At the rSCAN level, RuAl₃ (space group Pmmn) (at the lattice parameters of AgAl₃) shows a density of states within about 0.2 eV of the Fermi energy of 0.597 states/eV per atom. According to r2SCAN+D3(BJ), ZrSnSSe3 (space group Cm) (remark: without LO-TO splitting) has a maximum zone-center phonon frequency (no LO-TO splitting) of 311 cm-1. At the r²SCAN level, Hf₃Bi₂ (space group R-3m) shows a wavenumber of the lowest-lying optical phonon at the Brillouin zone centre (negative if imaginary) of 54.81 cm-1. According to r²SCAN, Fe₆Co₂NiSi₃ (space group Imm2) has a cell volume per atom of 10.9 Å³ per atom. At the PET-MAD-S 1.6 (machine-learned potential) level, TiRhGe (space group P-62m) shows a wavenumber of the lowest-lying optical phonon at the Brillouin zone centre (negative if imaginary) of -53.84 cm-1. At the HSE level, NaMgSbO₄ (space group I-4) (external pressure of 20 GPa) shows an a of 5.251 Å, a c lattice constant of 5.770 Å, a mass density of 4.864 g/cm³, a ⟨dNN⟩ of 1.906 Å and an average nearest-neighbor distance at the 4-coordinate Sb site of 1.860 Å. According to GGA-PBEsol, Y₂NiPtC (space group P4/mmm) has an elastic tensor component C33 of 339.8 GPa, an elastic tensor component C44 of 37.91 GPa, a free-carrier plasma energy averaged over all directions of 4.164 eV, a ħω_p,ab of 3.654 eV, an ωp ∥ c of 5.030 eV and a direction-averaged ρλ of 14.21 10⁻¹⁶ Ω m². According to r²SCAN, Sr3N2 (space group R-3c) (remark: without LO-TO splitting) has a maximum zone-center phonon frequency (no LO-TO splitting) of 391 cm-1.